DFT results

Calculations on cubic InIrRuTi (F$\bar{4}$3m, cubic) with HSE06+SOC yield a undoped conductivity over relaxation time (300 K) of 0.052 ×10¹⁸ per Ω m s, a undoped conductivity over relaxation time (600 K) of 1.5 ×10¹⁸ per Ω m s and a undoped conductivity over relaxation time (900 K) of 5.6 ×10¹⁸ per Ω m s.
Calculations on orthorhombic InScS$_{3}$ (Cmc2$_{1}$, orthorhombic) with r²SCAN+SOC yield a undoped conductivity over relaxation time (900 K) of 4.1e-05 ×10¹⁸ per Ω m s.
With r²SCAN+SOC, we obtain for Ca4TiN4 (P-1) a undoped conductivity over relaxation time (best conducting, 900 K) of 7e-05 ×10¹⁸ per Ω m s, a undoped conductivity over relaxation time (second, 900 K) of 4.8e-05 ×10¹⁸ per Ω m s and a undoped conductivity over relaxation time (third, 900 K) of 3e-05 ×10¹⁸ per Ω m s.
Calculations on trigonal CeLi$_{2}$P$_{2}$ (P$\bar{3}$m1, trigonal) with HSE06+SOC (remark: The electrons are so heavy that they may hop rather than move in bands, which the calculation assumes) yield a undoped conductivity over relaxation time (a, 900 K) of 0.0069 ×10¹⁸ per Ω m s and a undoped conductivity over relaxation time (c, 900 K) of 0.0048 ×10¹⁸ per Ω m s.
Calculations on orthorhombic CuYS$_{2}$ (P2$_{1}$2$_{1}$2$_{1}$, orthorhombic) with r²SCAN+SOC (remark: The undoped crystal's own electrons and holes change the coefficient by 10 μV/K or more up to 10¹⁸ per cm³ at 900 K, and the second set's often at heavier doping and lower temperature too. Those values hang on the gap, and on giving electrons and holes the same relaxation time. r2SCAN usually makes a gap too narrow. HSE06 gives these bands a gap of 2.10 eV) yield a undoped conductivity over relaxation time (a, 600 K) of 2e-05 ×10¹⁸ per Ω m s, a undoped conductivity over relaxation time (b, 600 K) of 1.3e-05 ×10¹⁸ per Ω m s and a undoped conductivity over relaxation time (c, 600 K) of 8.5e-06 ×10¹⁸ per Ω m s.
With r²SCAN+SOC, we obtain for Ba4MgSi2N6 (Fddd) a undoped conductivity over relaxation time (a, 900 K) of 0.00013 ×10¹⁸ per Ω m s, a undoped conductivity over relaxation time (b, 900 K) of 7.6e-05 ×10¹⁸ per Ω m s and a undoped conductivity over relaxation time (c, 900 K) of 8.1e-05 ×10¹⁸ per Ω m s.
With HSE06+SOC, we obtain for tetragonal BiCa$_{2}$BaAs (P4mm, tetragonal) a undoped conductivity over relaxation time (a, 900 K) of 0.0012 ×10¹⁸ per Ω m s and a undoped conductivity over relaxation time (c, 900 K) of 0.00074 ×10¹⁸ per Ω m s.
Calculations on monoclinic Ba$_{2}$GeAs$_{2}$ (P2$_{1}$/c, monoclinic) with r²SCAN+SOC (remark: The undoped crystal's own electrons and holes change the coefficient by 10 μV/K or more up to 10¹⁸ per cm³ at 600 K and up to 10¹⁹ at 900 K, and the second set's often at heavier doping and lower temperature too. Those values, of which some even have their sign reversed, hang on the gap, and on giving electrons and holes the same relaxation time. r2SCAN usually makes a gap too narrow. HSE06 gives these bands a gap of 0.91 eV) yield a undoped conductivity over relaxation time (best conducting, 300 K) of 9e-06 ×10¹⁸ per Ω m s and a undoped conductivity over relaxation time (second, 300 K) of 4.3e-06 ×10¹⁸ per Ω m s.
With HSE06+SOC, we obtain for orthorhombic Rb$_{2}$P$_{3}$ (Fmmm, orthorhombic) a undoped conductivity over relaxation time (a, 600 K) of 6e-06 ×10¹⁸ per Ω m s, a undoped conductivity over relaxation time (a, 900 K) of 0.0010 ×10¹⁸ per Ω m s, a undoped conductivity over relaxation time (b, 600 K) of 1e-05 ×10¹⁸ per Ω m s, a undoped conductivity over relaxation time (b, 900 K) of 0.0016 ×10¹⁸ per Ω m s, a undoped conductivity over relaxation time (c, 600 K) of 9.8e-06 ×10¹⁸ per Ω m s and a undoped conductivity over relaxation time (c, 900 K) of 0.0012 ×10¹⁸ per Ω m s.
With HSE06+SOC, we obtain for Ag4TeO5 (I4/m) a undoped conductivity over relaxation time (a, 600 K) of 0.0025 ×10¹⁸ per Ω m s, a undoped conductivity over relaxation time (a, 900 K) of 0.075 ×10¹⁸ per Ω m s, a undoped conductivity over relaxation time (c, 600 K) of 0.0031 ×10¹⁸ per Ω m s and a undoped conductivity over relaxation time (c, 900 K) of 0.090 ×10¹⁸ per Ω m s.
Calculations on tetragonal Sr$_{3}$BN$_{3}$ (P4/mmm, tetragonal) with HSE06+SOC yield a undoped conductivity over relaxation time (a, 600 K) of 1.8e-05 ×10¹⁸ per Ω m s and a undoped conductivity over relaxation time (c, 600 K) of 2e-05 ×10¹⁸ per Ω m s.
Calculations on orthorhombic BeCdTe$_{2}$ (Pmn2$_{1}$, orthorhombic) with HSE06+SOC yield a undoped conductivity over relaxation time (a, 900 K) of 1.3e-05 ×10¹⁸ per Ω m s, a undoped conductivity over relaxation time (b, 900 K) of 1.2e-05 ×10¹⁸ per Ω m s and a undoped conductivity over relaxation time (c, 900 K) of 4.9e-06 ×10¹⁸ per Ω m s.
Calculations on C14H16N2O8Zn (P-1) with r²SCAN+SOC yield a undoped conductivity over relaxation time (best conducting, 900 K) of 8.4e-05 ×10¹⁸ per Ω m s, a undoped conductivity over relaxation time (second, 900 K) of 2.3e-05 ×10¹⁸ per Ω m s and a undoped conductivity over relaxation time (third, 900 K) of 7.8e-06 ×10¹⁸ per Ω m s.
With r²SCAN+SOC, we obtain for hexagonal Al$_{2}$AuCuO$_{4}$ (P$\bar{6}$m2, hexagonal) (remark: The undoped crystal's own electrons and holes change the coefficient by 10 μV/K or more up to 10¹⁸ per cm³ at 900 K, and the second set's often at heavier doping and lower temperature too. Those values hang on the gap, and on giving electrons and holes the same relaxation time. r2SCAN usually makes a gap too narrow. HSE06 gives these bands a gap of 2.11 eV) a undoped conductivity over relaxation time (600 K) of 3.7e-05 ×10¹⁸ per Ω m s.
Calculations on CuYSrTe2S (Cmcm, no. 63) with r²SCAN+SOC (remark: The undoped crystal's own electrons and holes change the coefficient by 10 μV/K or more up to 10¹⁸ per cm³ at 900 K, and the second set's often at heavier doping and lower temperature too. Those values hang on the gap, and on giving electrons and holes the same relaxation time. r2SCAN usually makes a gap too narrow. HSE06 gives these bands a gap of 1.04 eV) yield a undoped conductivity over relaxation time (300 K) of 1.5e-06 ×10¹⁸ per Ω m s.
With r²SCAN+SOC, we obtain for ZnInGaO4 (R3m) a undoped conductivity over relaxation time (a, 900 K) of 0.00020 ×10¹⁸ per Ω m s and a undoped conductivity over relaxation time (c, 900 K) of 0.00018 ×10¹⁸ per Ω m s.